Simulation summary

[r2SCAN molecular dynamics] fluorinated bixbyite-type In2O3(111) with a bridging F density of 3.4 nm⁻², recoil ejection of O from the surface, individual trajectory of oxygen recoiling perpendicularly outward from 0.63 Å below the slab's highest atom, initial kinetic energy 6.958 eV, 3 O–In bonds to the surface, 0 K, 1.78 nm² cell: instantaneous restoring force experienced by O at time 5.99 fs = 3.12 eV/Å, instantaneous restoring force experienced by O at time 12.8 fs = 4.62 eV/Å, instantaneous restoring force experienced by O at time 20.12 fs = 3.15 eV/Å, instantaneous restoring force experienced by O at time 31.84 fs = 1.35 eV/Å, instantaneous restoring force experienced by O at time 46.86 fs = 0.79 eV/Å, instantaneous restoring force experienced by O at time 67.73 fs = 0.38 eV/Å